[transition-state theory on optB88-vdW//r²SCAN+rVV10 (no better than guessing on published processes)] TiN(111) having a complete layer of O at the next N positions with H on one O in three, as against amorphous HfO₂ with 6.7 OH/nm², initial uptake of MoO2Cl2 after the inhibitor acetylacetone (enol) (100 Pa; a layer with a one-molecule gap in each cell wherever it stays), precursor pressure of 10 Pa (remark: r2SCAN+rVV10 missed its lab check on sticking probabilities; first steps on ideal surfaces, not a film's selectivity; one patch of a glass that a learned potential made; the limits are for a further step that takes 1 s or no time; this approach missed its lab check on selectivity; uptake on HfO2 is rough; uptake on oxidised TiN is rough): lower limit of the base-10 logarithm of the rate of uptake on oxidised TiN relative to that on HfO₂ at 250 °C = -1.2, upper limit of lg(R_TiN,ox/R_HfO₂) at T = 250 °C = 0.0